amorphous InGaZnO4, In atom (bonded to 5 O; to 6 O without the defect; 2.32 Å from the defect) at an O vacancy (charge +2; the missing O was bonded to 3 In and 1 Ga; nearest metals Ga at 2.2 Å, In at 2.2 Å, In at 2.3 Å, In at 2.6 Å and Ga at 3.4 Å) by DFT (r2SCAN) (remark: such values missed their lab check, which had only other elements; a learned potential made the glass) → quadrupole coupling C_Q of ¹¹⁵In -194 MHz, field-gradient asymmetry η 0.84
amorphous In2O3, In atom (bonded to 5 O at 2.05 to 2.20 Å), defect-free, quenched sample 3 by HSE06 on r²SCAN geometries (remark: such values missed their lab check, which had only other elements; a learned potential made the glass) → quadrupole coupling C_Q of ¹¹⁵In -195 MHz
amorphous In-Ga-Zn oxide (In:Ga:Zn = 4:1:1), In atom (bonded to 6 O; 2.67 Å from the defect) at an O vacancy (charge +2; the missing O was bonded to 3 In and 1 Zn; nearest metals Zn at 2.1 Å, In at 2.4 Å, In at 2.7 Å, In at 2.8 Å and Ga at 3.2 Å) by HSE06 on r²SCAN geometries (remark: such values missed their lab check, which had only other elements; a learned potential made the glass; includes a lasting rearrangement of the glass) → quadrupole coupling C_Q of ¹¹⁵In 142 MHz
amorphous 2:2:1 indium-gallium-zinc oxide, In atom (bonded to 5 O; 3.94 Å from the defect) at interstitial H (charge -1; as a hydroxyl; nearest metals Zn at 2.5 Å, In at 2.7 Å, Zn at 2.7 Å, In at 3.0 Å and Ga at 3.1 Å) by LAK on r²SCAN geometries (remark: such values missed their lab check, which had only other elements; a learned potential made the glass; metals trap two of the electrons, and in HSE06 such forms are almost never as stable as charge +1; the sign means little, as η is near 1) → quadrupole coupling C_Q of ¹¹⁵In 208 MHz
amorphous 2:1:1 indium-gallium-zinc oxide, In atom (bonded to 6 O at 2.09 to 2.33 Å), pristine structure from quench run 5 by HSE06 on r²SCAN geometries (remark: such values missed their lab check, which had only other elements; a learned potential made the glass) → quadrupole coupling C_Q of ¹¹⁵In -256 MHz
amorphous 4:2:3 indium-gallium-zinc oxide, In atom (bonded to 6 O at 2.13 to 2.35 Å), pristine structure from quench run 5 by HSE06 on r²SCAN geometries (remark: such values missed their lab check, which had only other elements; a learned potential made the glass) → quadrupole coupling C_Q of ¹¹⁵In -153 MHz
non-crystalline In-Zn oxide of metal composition In:Zn = 1:1, In atom (bonded to 5 O; 3.13 Å from the defect) at an O vacancy (charge 0; the missing O was bonded to 2 In and 1 Zn; nearest metals In at 1.7 Å, Zn at 2.0 Å, In at 2.2 Å, In at 3.1 Å and Zn at 3.8 Å) by DFT (r2SCAN) (remark: such values missed their lab check, which had only other elements; a learned potential made the glass) → quadrupole coupling C_Q of ¹¹⁵In -248 MHz, field-gradient asymmetry η 0.52
amorphous 5:1:3 indium-gallium-zinc oxide, In atom (bonded to 5 O; to 6 O without the defect; 2.68 Å from the defect) at an O vacancy (charge +2; the missing O was bonded to 2 In and 2 Zn; nearest metals In at 2.4 Å, Zn at 2.5 Å, Zn at 2.5 Å, In at 2.7 Å and Zn at 3.0 Å) by DFT (r2SCAN) (remark: such values missed their lab check, which had only other elements; a learned potential made the glass) → quadrupole coupling C_Q of ¹¹⁵In 202 MHz, field-gradient asymmetry η 0.29